DFT results

Calculations on the product complex of the gas-phase ligand exchange Nb(N(CH3)2)5 + Al(CH3)3 → Nb(N(CH3)2)4(CH3) + Al(N(CH3)2)(CH3)2 (calculated as a singlet) with PW6B95-D3(BJ)//ωB97X-D3(BJ) (remark: not checked against measurements) yield an enthalpy relative to the separated reactants at 298 K of -90.0 kJ/mol.
With PW6B95-D3(BJ)//ωB97X-D3(BJ), we obtain for the reactant complex of the gas-phase abstraction Nb((CH3)3CN)(N(CH3)2)3 + CH3 → Nb(CH3C(CH2)(CH3)N)(N(CH3)2)3 + CH4 (doublet) (remark: not checked against measurements) an enthalpy relative to the separated reactants at 298 K of -4.8 kJ/mol.
Calculations on the product complex of the gas-phase ligand exchange Pt(CH3)2(cod) + SiCl4 → Pt(CH3)(cod)Cl + SiCl3CH3 (singlet; cod: 1,5-cyclooctadiene) with PBE0-D3(BJ)//ωB97X-D3(BJ) (remark: not checked against measurements) yield an enthalpy relative to the separated reactants at 298 K of -85.4 kJ/mol.
Calculations on the pre-reactive complex for the protonolysis reaction Al(NH2)2Cl + NH3 → Al(NH2)3 + HCl in the gas phase (calculated as a singlet) with r2SCAN-D4//ωB97X-D3(BJ) (remark: not checked against measurements) yield an enthalpy relative to the separated reactants at 298 K of -103.1 kJ/mol.